DFT results

DFT (r2SCAN) predicts that PdPbCl6 in R-3m has a ρ<sub>calc</sub> of 3.804 g/cm^3, an average nearest-neighbor distance ⟨d<sub>NN</sub>⟩ of 2.409 Å, a unit-cell parameter a of 10.49 Å, a lattice parameter c of 7.237 Å and a mean distance between the Cl site and its first-shell neighbors of 2.333 Å.